Calculated properties

Y$_{11}$TaF$_{36}$ (yttrium tantalum fluoride) (space group C2) by r²SCAN → elastic shear modulus 56 GPa, E 147 GPa
CeHgV$_{2}$O$_{8}$ (cerium mercury vanadium oxide) (space group I$\bar{4}$m2) by r²SCAN → E$_{form}$ -2.47 eV/atom
Cd4Se3S (space group Pmm2) by G0W0 with spin-orbit coupling → theoretical band gap 1.73 eV
pentacopper silicide (11$\bar{2}$0) surface (space group P$\bar{6}$2m) by r²SCAN+rVV10 → surface energy per unit area 1.62 J m⁻²
TbDyC$_{4}$ (terbium dysprosium carbide) (space group C2/m) by r²SCAN (remark: 4f moments left out) → net magnetization 0.00 μB/atom
perovskite holmium chromite by r²SCANh → average volume per atom 10.7 Å³/atom
Ag$_{8}$MnSn$_{3}$Te$_{4}$S$_{8}$ (space group Fmm2) by r²SCAN+rVV10 → mass per unit volume 5.43 g cm⁻³, E$_{hull}$ (compound itself excluded from the hull) 112 meV/atom, cohesive energy 3.31 eV/atom, density of states at the Fermi energy 0.13 per eV per atom
Al2BiAs (space group P-4m2) by HSE06 → theoretical smallest direct gap 0.79 eV
ilmenite-type ZnMnO$_{3}$ by r²SCAN+rVV10 → average volume per atom 9.7 Å³/atom
LiCaSb (lithium calcium antimonide) (space group F$\bar{4}$3m), (331) surface by r²SCAN+rVV10 → surface energy per unit area 0.59 J m⁻²
Sr-Pd-Sn compound Sr$_{2}$PdSn$_{6}$ (space group Cmce), (101) surface by r²SCAN → work function φ 3.38 eV
GeSeS (space group P2$_{1}$/c) by r²SCAN+rVV10, without spin-orbit coupling, at 300 K → electron density-of-states effective mass 1.19 mₑ, DOS effective mass m$_{d}$* for holes 6.72 mₑ
chalcopyrite CdSnSb$_{2}$, face: (0 0 1) by r²SCAN → weighted surface energy of the Wulff shape 0.47 J m⁻², surface area fraction of the dominant form on the equilibrium crystal shape 38 %, flatness of the minimum-surface-energy crystal shape 1, elongation of the equilibrium morphology 1.02, Wadell sphericity of the Wulff polyhedron 0.97, E$_{form}$ (5 nm NP) 0.038 eV/atom
Mg$_{8}$Hg$_{16}$Cd$_{7}$GeS$_{32}$ (213) surface (space group I$\bar{4}$2m) by r²SCAN (remark: may be polar) → surface energy per unit area 0.49 J m⁻²
CuC$_{3}$H$_{2}$O$_{4}$·H$_{2}$O (space group Pmn2$_{1}$) by r²SCAN+U+rVV10 → mass per unit volume 2.28 g cm⁻³, E$_{hull}$ (compound itself excluded from the hull) 105 meV/atom
Y11RhF36 (space group P1) by PBE0 → theoretical band gap 5.05 eV